Calculated properties

Calculations on La5ScRh2Zn4 in I4mm with PBEsol yield a formation energy per atom of -0.38 eV/atom.

With MS2, we obtain for Y2SSe2 in Immm (remark: doubtful: it includes the strain energy of another functional's geometry) a formation energy per atom of -2.09 eV/atom.

Calculations on KLi2Ag2NBr2 in R-3m with HSE06 (remark: doubtful: it includes the strain energy of another functional's geometry) yield a formation energy per atom of -0.52 eV/atom.

Calculations on MnP-type NiSi in Pnma with HSE06 (remark: doubtful: it includes the strain energy of another functional's geometry) yield a formation energy per atom of -0.53 eV/atom. Experimentally, NiSi (Pnma) has a formation enthalpy of -89.6 kJ/mol, or -0.464 eV/atom (298 K).

Calculations on Cu2HgSnS3Te in Cm with PET-MAD-S 1.6 (machine-learned potential) yield a formation energy per atom of -0.33 eV/atom.

With r2SCAN, we obtain for hexagonal perovskite Ba5Nb4O15 a formation energy per atom of -3.21 eV/atom.

Calculations on ScGe2TaO8 in I-4m2 with vdW-DF-cx yield a formation energy per atom of -2.47 eV/atom.

Calculations on ordered Cd0.8Zn0.2Te in I-4m2 with AM05 yield a formation energy per atom of -0.33 eV/atom.

Calculations on Fe4AsP3Te4 in P1 with MACE-MPA-0 (machine-learned potential) yield a formation energy per atom of -0.28 eV/atom.

Calculations on Sn2TiTe6 in C2/m with rev-vdW-DF2 yield a formation energy per atom of -0.33 eV/atom.

Calculations on HfCuGaAl in Pmmm with LDA yield a formation energy per atom of -0.41 eV/atom.

Calculations on CaMg2Pt2 in I4/mmm with HSE06 yield a formation energy per atom of -0.85 eV/atom.